First-principles data

With PBEsol, we obtain for a (100)-oriented surface of MnGaGe [P4/nmm, no. 129] (9.9 Å film) a magnetization M of 0.81 Bohr magnetons per atom.
In experiments on ZrO2 (phase not stated), the band gap is 5.8 eV (gate oxide). With revPBE, we obtain for ZrO₂ [Pca2₁, no. 29] a theoretical energy band gap of 3.88 eV.
Calculations on Mn_Li in LiSr₃SbO₆ [R3̄c, no. 167] (1 in 4) with PBE+U (remark: doubtful: the moment doesn't fit the electron count, so bands are partly filled on this k-mesh) yield a theoretical largest eigenvalue gap in the neighborhood of the Fermi level of 2.599 eV and a theoretical gap between the highest occupied and lowest unoccupied levels of 0.000 eV.
With PBEsol, we obtain for a (100)-oriented surface of LiLaBi₂ [P4/nmm, no. 129] (6.8 Å film) a ⟨d_NN⟩ of 2.956 Å, a distance between the top and bottom atomic planes of the slab of 4.790 Å and a smallest interatomic separation of 2.680 Å.
Calculations on a neutral Au vacancy (16-fold site) in CaAu5 [F-43m] (24-atom cell) with PBEsol yield a mean outward NN displacement Δr around the defect of -0.005 Å and a largest atomic shift in the host crystal of 0.017 Å.
With PBE, we obtain for neutral V_N in layered hexagonal AlN [P6₃/mmc, no. 194] (32-atom cell, N-rich) a defect formation enthalpy ΔH_f of 5.19 eV.
Calculations on neutral V_Si (site 4 of 6) in ordered Si₀.₅Ge₀.₅ [P1, no. 1] (24-atom cell) with PBEsol (remark: doubtful) yield a M_tot per cell of 0.121 Bohr magnetons and a maximum site-projected spin moment of 0.013 Bohr magnetons.
Calculations on a (100)-oriented surface of ordered W₀.₅Mo₀.₅N [Imm2, no. 44] (7.1 Å film) with PBEsol yield a ⟨d_NN⟩ of 2.108 Å, a distance between the top and bottom atomic planes of the slab of 5.551 Å and a smallest interatomic separation of 2.049 Å.